formula; space group; case; theory; remark; result
InSiS3; P-31m; -1% biaxial strain in the (0001) plane; DFT-LDA; -; softest optical mode frequency at q = 0 (negative if unstable) 52.19 1/cm
rhombohedral bismuth; R-3m, rhombohedral; -; HSE06 hybrid DFT; -; softest optical mode frequency at q = 0 (negative if unstable) 92.42 1/cm
MoPtNi2; I-4m2; -; HSE06 hybrid DFT; -; softest optical mode frequency at q = 0 (negative if unstable) 161.4 1/cm
orthorhombic ordered Mg0.25Cd0.5Zn0.25Te; Amm2, orthorhombic; -; DFT (PBEsol); -; softest optical mode frequency at q = 0 (negative if unstable) 29.00 1/cm
trigonal ordered Mg0.5Cd0.5S0.5Te0.5; P3m1, trigonal; -0.5% strain applied along the [0001] axis; DFT (PBEsol); -; softest optical mode frequency at q = 0 (negative if unstable) 37.58 1/cm
rhombohedral ordered Hg0.5Zn0.5Te; R3m, rhombohedral; -; DFT (PBEsol); -; softest optical mode frequency at q = 0 (negative if unstable) 18.95 1/cm
4Hb-TaS2; P63/mmc; +1% biaxial strain in the (0001) plane; HSE06+D3(BJ); -; softest optical mode frequency at q = 0 (negative if unstable) 25.80 1/cm
ScBrI2; P21/m; -; r2SCAN meta-GGA; -; "softest optical mode frequency at q = 0 (negative if unstable) 27.00 1/cm; average ε∞ 3.894; long-wavelength refractive index n∞ averaged over polarisation directions 1.973"
tetragonal ordered ZnS0.5Se0.25Te0.25; I-42m, tetragonal; -; MACE-MPA-0 (machine-learned potential); -; softest optical mode frequency at q = 0 (negative if unstable) 68.41 1/cm
tetragonal Cu2CoSiSe4; I-42m, tetragonal; -; r2SCAN meta-GGA; not the ground state; softest optical mode frequency at q = 0 (negative if unstable) 70.54 1/cm
hexagonal BiTiS2; P-6m2, hexagonal; -; DFT (PBEsol); -; softest optical mode frequency at q = 0 (negative if unstable) 39.83 1/cm
trigonal Sr2SeI2; P-3m1, trigonal; at the lattice parameters of Sr2TeI2; r2SCAN+D3(BJ); -; softest optical mode frequency at q = 0 (negative if unstable) 41.99 1/cm